1. vapor-phase ligand metathesis of TaH<sub>3</sub>Cl<sub>2</sub> with SiH<sub>4</sub> giving TaH<sub>4</sub>Cl and SiH<sub>3</sub>Cl: ωB97X-D3(BJ) length of the new tantalum–hydrogen bond in the first reaction product 1.76 Å, Mayer bond order (MBO) of the newly formed Ta–H bond in the first product 0.97, q<sub>Hirshfeld</sub>(Ta) in product 1 0.59 e, Si-Cl bond length in the second product (bond formed by the reaction) 2.05 Å, Mayer bond order (MBO) of the newly formed Si–Cl bond in the second product 1.13, partial atomic charge of silicon in the second product (Hirshfeld method) 0.34 e